DFT results

Formula; Case; Method; Remark; ¹⁷O NMR quadrupolar coupling parameter C_Q [MHz]
amorphous InGaZnO4 with a low mass density of 5.24 g cm⁻³; "O atom (bonded to 3 In and 1 Zn; 3.85 Å from the defect) at an O vacancy (charge 0; the missing O was bonded to 2 In, 1 Ga and 1 Zn; nearest metals Ga at 1.6 Å, Zn at 1.7 Å, In at 2.5 Å, In at 3.2 Å and Ga at 3.8 Å)"; LAK on r²SCAN geometries; "such values missed their lab check; a learned potential made the glass"; 2.19